DFT results

bare C54-TiSi2(001), C atom (in C3H9Si; bonded to 3 H and Si; one of 2 alike) of reacted SiHMe3 (split into C3H9Si (on Si and Ti) and H (on Si and Ti)), coverage 0.64 per nm² by PBEsol ΔSCF on r2SCAN+rVV10 geometries (remark: its lab check passed, but had no case like this; the thin slab distorts; the surface is metastable, as it has a lower form; other products may be lower) => C 1s binding energy (referenced to the Fermi level, calibrated to one measured line) 284.44 eV
bare Ru(0001), C atom (bonded to O and 2 C, and to Ru of the surface; C-O 1.39 Å, C-C 1.47 to 1.52 Å, C-surface Ru 2.19 Å) of intact adsorbed hexafluoroacetylacetone (enol), coverage 0.99 per nm² by PBEsol ΔSCF on r2SCAN+rVV10 geometries (remark: its lab check passed, but had no case like this) => C 1s binding energy (referenced to the Fermi level, calibrated to one measured line) 285.38 eV
clean RuAl(110) surface, C atom (bonded to O and Mo; one of 3 alike) of intact adsorbed Mo(CO)6, coverage 1.00 per nm² by PBEsol ΔSCF on r2SCAN+rVV10 geometries (remark: its lab check passed, but had no case like this; at best metastable, as a reacted form is lower) => C 1s binding energy (referenced to the Fermi level, calibrated to one measured line) 285.95 eV
bare β-Si3N4(0001), C atom (in C5H7O2; bonded to 3 H and C; one of 2 alike) of reacted acetylacetone (enol) (split into C5H7O2 (on N and Si) and H (on N)), coverage 0.67 per nm² by r2SCAN ΔSCF on r2SCAN+rVV10 geometries (remark: its lab check passed, but had no case like this; the surface is metastable, as it has a lower form; other products may be lower) => C 1s core-level binding energy (CLBE, from the surface's pre-adsorption vacuum level, aligned to one measured peak) 290.08 eV
uncovered (111) face of rhodium, C atom (in C4H13NSi2; bonded to 3 H and Si; one of 4 alike) of reacted SiMe3(NHSiMe3) (split into C4H13NSi2 (on Rh) and 2 × CH3 (on Rh)), coverage 1.01 per nm² by PBEsol ΔSCF on r2SCAN+rVV10 geometries (remark: its lab check passed, but had no case like this; other products may be lower; the hole is probably overscreened in this small cell) => C 1s binding energy (referenced to the Fermi level, calibrated to one measured line) 284.20 eV
a-HfO₂ (6.7 OH/nm²), C atom (bonded to 3 H and O; one of 4 alike) of intact adsorbed Hf(OMe)4, coverage 0.84 per nm² by PBEsol ΔSCF on r2SCAN+rVV10 geometries (remark: its lab check passed, but had no case like this; one small patch, and a learned potential made the glass) => C 1s core-level binding energy (CLBE, from the surface's pre-adsorption vacuum level, aligned to one measured peak) 290.56 eV
uncovered (110) face of tungsten, C atom (in C6H13S; bonded to 3 H and C) of reacted HexSH (split into C6H13S (on W) and H (on W)), coverage 0.88 per nm² by PBEsol ΔSCF on r2SCAN+rVV10 geometries (remark: its lab check passed, but had no case like this; other products may be lower) => C 1s binding energy (referenced to the Fermi level, calibrated to one measured line) 284.56 eV
gaseous (tert-butylimido)tris(diethylamido)niobium (Nb(NtBu)(NEt2)3), C atom (bonded to 3 H and C; the higher in binding energy of 2 such; one of 6 alike), isolated molecule by HSE06 ΔSCF on r2SCAN+rVV10 geometries (remark: its lab check passed, but lacked some of these elements) => C 1s core-electron binding energy (CEBE) relative to vacuum after calibration to a single measured line 289.97 eV, C 1s binding energy shift relative to C bonded to 4 H in gas-phase CH₄ -0.87 eV
α-cristobalite SiO2(101) with 4.9 single silanols per nm², C atom (in C2H5Al; bonded to 3 H and Al) of the adsorbed product of the step O-AlMe2* + H → O-AlMe(CH2)* + H2 (earlier: AlMe3 monomer binds at O-H and loses Me as CH4), coverage 0.61 per nm² by PBEsol ΔSCF on r2SCAN+rVV10 geometries (remark: its lab check passed, but had no case like this; the product may have lower forms) => C 1s core-level binding energy (CLBE, from the surface's pre-adsorption vacuum level, aligned to one measured peak) 289.27 eV
gaseous tetramethoxygermane (Ge(OMe)4), C atom (bonded to 3 H and O; one of 4 alike), isolated molecule by r2SCAN ΔSCF on r2SCAN+rVV10 geometries => C 1s core-electron binding energy (CEBE) relative to vacuum after calibration to a single measured line 292.17 eV, C 1s binding energy shift relative to C bonded to 4 H in gas-phase CH₄ 1.33 eV, C 1s CLS in the initial-state approximation, relative to C bonded to 4 H in an isolated CH₄ molecule 1.80 eV, C 1s final-state shift (screening part only) vs. C bonded to 4 H in CH₄(g) -0.47 eV
O-covered Mo(110) (0.50 ML, threefold sites, 2×1), C atom (in C6H13S; bonded to 2 H and 2 C; C-C 1.52 to 1.53 Å) of reacted HexSH (split into C6H13S (on Mo) and H (on Mo)), coverage 0.89 per nm² by RPBE ΔSCF on r2SCAN+rVV10 geometries (remark: its lab check passed, but had no case like this; other products may be lower) => C 1s binding energy (referenced to the Fermi level, calibrated to one measured line) 285.02 eV
p(2×2) asymmetric-dimer reconstruction of clean Si(100), C atom (in C6H15O3Si; bonded to H, O and C, and to Si of the surface) of reacted Si(OEt)4 (split into C6H15O3Si (on Si) and C2H5O (on Si)), coverage 0.85 per nm² by PBEsol ΔSCF on r2SCAN+rVV10 geometries (remark: its lab check passed, but had no case like this; other products may be lower) => C 1s core-level binding energy (CLBE, from the surface's pre-adsorption vacuum level, aligned to one measured peak) 291.17 eV
bare MgO(100), C atom (bonded to O and W, and to O of the surface) of intact adsorbed W(CO)6, coverage 0.71 per nm² by PBEsol ΔSCF on r2SCAN+rVV10 geometries (remark: its lab check passed, but had no case like this; less sure, as electrons probably drifted into a level that the hole pulls down) => C 1s core-level binding energy (CLBE, from the surface's pre-adsorption vacuum level, aligned to one measured peak) 291.52 eV
gaseous tetrakis(ethylmethylamido)tin (Sn(NEtMe)4), C atom (bonded to 2 H, N and C; one of 4 alike), isolated molecule by HSE06 ΔSCF on r2SCAN+rVV10 geometries => C 1s core-electron binding energy (CEBE) relative to vacuum after calibration to a single measured line 290.83 eV, C 1s binding energy shift relative to C bonded to 4 H in gas-phase CH₄ -0.01 eV
gaseous formaldehyde (HCHO), C atom (bonded to 2 H and O), isolated molecule by RPBE ΔSCF on r2SCAN+rVV10 geometries => C 1s core-electron binding energy (CEBE) relative to vacuum after calibration to a single measured line 294.47 eV, C 1s binding energy shift relative to C bonded to 4 H in gas-phase CH₄ 3.63 eV
bare Ir(111), C atom (in C9H17N2Zr; bonded to 3 H and N; one of 4 alike) of reacted ZrCp(NMe2)3 (split into C9H17N2Zr (on Ir) and C2H6N (on Ir)), coverage 0.98 per nm² by RPBE ΔSCF on r2SCAN+rVV10 geometries (remark: its lab check passed, but had no case like this; other products may be lower) => C 1s binding energy (referenced to the Fermi level, calibrated to one measured line) 285.17 eV